* InGaZnO₄ (amorphous, low density, 5.24 g/cm³), O atom (neighbours Ga at 1.89 Å (which has 4 O), Zn at 1.94 Å (4 O), In at 2.17 Å (5 O), Zn at 2.21 Å (4 O)), quenched structure 1, no defects, broadening of 1 eV, energy axis shifted so the ZnO peak matches experiment: r²SCAN with half a core hole (remark: not checked against measurements; a learned potential made the glass) O K-edge peak absorption cross section (single peak) 1.69 Mb